Simulation summary

HSE06 + one-dimensional multiphonon theory gives rhenium at the zinc position in wurtzite zinc(II) oxide (No. 186) (spin state with total moment 2 μB for defect charge +3 and 3 μB for defect charge +2) (remark: from an extrapolated curve; near or past the s-wave limit, so it only shows fast capture; such values missed their lab check badly, and real capture can be far faster) an electron trapping cross-section at 450 K, direct multiphonon mechanism, trap charge +3 before capture of 8.1e-14 cm².